Calculations on the band of the Si-O stretch of O bonded to Hf and Si (mixed with the Hf-O stretch of O bonded to Hf and Si; one mode per cell) at the reacting site after the step O-HfI3* + H → O-HfI2* + HI (earlier: HfI4 binds at O-H and loses I as HI) on α-cristobalite SiO2(101) slab bearing 4.9 single silanols (≡Si-OH) per square nanometer of surface (cell covering 1.6 square nanometres) with r2SCAN+rVV10 (remark: not checked against measurements; the product may have lower forms) yield a per-cell infrared absorption intensity for light polarized normal to the surface of 340 km/mol.

With PBEsol on HSE06 geometries, we obtain for Si on Hf's site next to interstitial H in HfO2 (Pca21) (charge 0, spin 1/2, about C1 symmetry, nucleus: Si with 3 O at 1.64 to 1.66 Å and 1 H at 1.88 Å, part of the defect and with the most spin) (remark: this charge is never the stable one; the electron may be partly the host's own; the isotropic part lacks core polarization) an A_iso(²⁹Si) of -1041 MHz and a b(²⁹Si) (A∥ = a + 2b) of -50.7 MHz.

With RPBE on rescaled PBEsol geometries, we obtain for the step edge parallel to [1-10] between (110) terraces of Rh (#225) (no reconstruction, monolayer-high, from the (5 5 -1) vicinal surface with 9.4 Å wide terraces) (remark: rough, as it depends on the slab's thickness; such dipoles came out smaller than the few measured ones) an electric dipole moment of one repeat length of step (positive for work function change ΔΦ < 0) of -0.062 D.

Calculations on a V atom (in Cl2OV; bonded to O and 2 Cl, and to Si of the surface) of the adsorbed product of the step Si-H* + VOCl3 → Si-VOCl2* + HCl on Si(100)-(2×1), with one H on each dimer atom (coverage 0.85 per nm²) with PBEsol ΔSCF on r2SCAN+rVV10 geometries (remark: not checked against measurements; the product may have lower forms; less sure, as electrons probably drifted into a level that the hole pulls down; less sure for a transition metal in a compound) yield a V 2p3/2 core-electron binding energy shift (ΔCEBE) from V attached to O and 3 Cl in gaseous VOCl3 of -4.43 eV.